We ran r2SCAN meta-GGA on V_O with 2 added H near the a-La2O3/a-SiO2 interface (1.8 Å into the a-La2O3 from interface 1) (remark: one site in one model; a lower electronic state wasn't relaxed; not checked against measurements) and found that its binding energy (positive if bound) relative to 2 separate atoms of interstitial H 5.5 Å into the amorphous La2O3 (Fermi level at the CBM of amorphous La2O3) is 0.09 eV.